First-principles data

According to transition-state theory on rev-vdW-DF2//r2SCAN+rVV10, the reaction OH* + BuNH2 → C4H10N* + H2O (BuNH2 = butylamine) on methylated amorphous SiO2 (a model of SiOCH), with 2.8 Si-CH3 and 1.4 OH per nm² (1.45 nm² cell, gas at 10 Pa) (remark: this method missed its lab check on sticking probabilities; one patch of a glass that a learned potential made; the slab may have a lower form) has a Arrhenius activation energy of the reaction from the adsorbed state (250 °C) of 1.44 eV, a log10 of the rate constant of the reaction from the adsorbed state in s⁻¹ (250 °C) of -1.4, a log10 of the reverse rate constant in s⁻¹ (250 °C) of 4.7 and a log10 of the reaction probability per collision (250 °C) of -10.4.

According to DFT-r2SCAN, a Zn atom (bonded to 4 O; 3.33 Å from the defect) at interstitial H (charge -1; as a hydroxyl; nearest metals Ga at 2.4 Å, Zn at 2.6 Å, In at 2.8 Å, Ga at 3.1 Å and Zn at 3.3 Å) in amorphous InGaZnO4 (remark: not checked against measurements; a learned potential made the glass; metals trap two of the electrons, and in HSE06 such forms are almost never as stable as charge +1; includes a lasting rearrangement of the glass; without the cell's charged background, about 0.2 eV higher per unit of positive charge; with the core hole its sign may differ) has an initial-state Zn 1s binding-energy shift (relative to its element's mean in the defect-free film) of 0.24 eV and an initial-state Zn 1s binding-energy shift (relative to the same atom without the defect) of 0.14 eV.

At the harmonic transition-state theory on RPBE//rev-vdW-DF2 level, the reaction SiCl3OC(CH3)(CHC(CH3)(O))* → SiCl2OC(CH3)(CHC(CH3)(O))* + Cl* on Ni/Si-terminated NiSi(111) (remark: a lower, chelated state may have been missed; the saddle is mainly another motion than the bond's breaking) shows a log10 of the forward rate constant in s⁻¹ (200 °C) of 1.1, a log10 of the forward rate constant in s⁻¹ (300 °C) of 3.0 and a log10 of the forward rate constant in s⁻¹ (400 °C) of 4.3.

According to DFT-r2SCAN, Ni at the (10-11)[1-210] symmetric tilt grain boundary in hcp Ru (substituting on the most open Ru site, one solute atom per 0.66 nm²) (remark: this method missed its lab check) has a segregation energy from a substitutional site in bulk Ru (negative if bound) of 0.10 eV.

According to DFT-r2SCAN, the O_i–O_i defect pair in cubic Rh [#225] (108 atoms in the defect-free supercell) (remark: not checked against measurements; the interaction reaches far, so further shells and periodic images may matter) has a binding energy (of the most stable configuration found, positive if they attract) of 0.305 eV.

At the PBE0-D3(BJ)//ωB97X-D3(BJ) level, ion-pair production in the gas phase (e + TeHBr → TeH⁺ + Br⁻ + e) (remark: not checked against measurements) shows a thermochemical threshold energy at 0 K of 7.89 eV.

According to r2SCAN ΔSCF on r2SCAN+rVV10 geometries, a C atom (in C3H9Si; bonded to 3 H and Si; one of 3 alike) of reacted SiMe3Cl (split into C3H9Si (on O) and Cl (on Zr)) on bare monoclinic ZrO2(-111) (coverage 0.75 per nm²) (remark: its lab check passed, but had no case like this; other products may be lower) has a core-level C 1s binding energy (from the vacuum level of the adsorbate-free surface, calibrated to one measured line) of 289.38 eV.

According to PBEsol + Boltzmann transport with a constant mean free path, hexagonal BaPdAs (barium palladium arsenide) [#187] (cell and coordinates from the r²SCAN meta-GGA) (remark: the same calculation in r2SCAN missed its lab check; without dispersion, so weakly bound layers or chains may lie too far apart; so anisotropic that a polycrystal's value can lie far from the mean) has an ordinary weak-field Hall coefficient at 295 K (negative if electron-like) (field along a) of 7.42 ×10⁻¹⁰ m³/C, an ordinary weak-field Hall coefficient at 295 K (negative if electron-like) (field along c) of 5.15 ×10⁻¹⁰ m³/C and an ordinary weak-field Hall coefficient at 295 K (negative if electron-like) (averaged over directions) of 6.66 ×10⁻¹⁰ m³/C.

According to rev-vdW-DF2, the band of the antisymmetric Si-H stretch of SiH3 bonded to Ge (2 modes per cell) at the reacting site after the step SiH3Cl(g) → SiH3* + Cl* (at the two atoms of one dimer (bare Ge and bare Ge)) on Si(001)-2×1 with adsorbed H on all spectator sites (in-plane cell area of 2.4 nm²) (remark: the product may have lower forms) has a harmonic wavenumber (intensity-weighted mean) of 2152 cm-1.

According to r2SCAN+rVV10 on rev-vdW-DF2 geometries, an ordered monolayer of the phosphonic acid C12H27O3P (R-PO(OH)2 → RPO3* + H2, R = dodecyl) on bare (111)-oriented copper surface (remark: this kind of calculation missed its lab check; at one density or more, includes a rearrangement of the surface; at one density or more, without spin, though the layer may be magnetic) has a packing density with the lowest energy per molecule (out of 3.64, 4.55 and 5.21) of 4.55 molecules/nm².

At the DFT-r2SCAN level, the fcc Ir(111)/F (6.9 atoms/nm²)/fcc Ir(111) interface (stacking from bottom to top, close-packed rows parallel, leads aligned) (remark: an idealized interface; a lower structure may exist) shows a mean Bader charge of the interlayer's F atoms of -0.61 e and a shortest F-Ir distance of 2.04 Å.

According to HSE06 ΔSCF on r2SCAN+rVV10 geometries, a C atom (in C6H18HfN3; bonded to 3 H and N; one of 6 alike) of the adsorbed product of the step O-H* + Hf(NMe2)4 → O-Hf(NMe2)3* + HNMe2 on hydroxylated monoclinic HfO2(001), with 7.6 bridging OH per nm² (coverage 0.95 per nm²) (remark: its lab check passed, but had no case like this; the product may have lower forms) has a core-level C 1s binding energy (from the vacuum level of the adsorbate-free surface, calibrated to one measured line) of 290.48 eV.